Simulation summary

formula & symmetry & system & functional & remark & VBM depth below vacuum [eV] \\
\hline
NpCl3 (neptunium(III) chloride) & No. 176 & (0001) surface, 8.4 Å thick film & GGA-PBEsol & - & 4.67 \\
HgSe & - & neutral Se vacancy in a sheet, 32-atom cell & r2SCAN+rVV10 & doubtful & 5.46 \\
Al5P2As2Sb & R3m & (11-20) surface, 6.0 Å film & TASK & - & 5.34 \\
Cu2CaGeSe4 & No. 121 & (100) surface, 12.2 Å thick film & LDA & - & 4.87 \\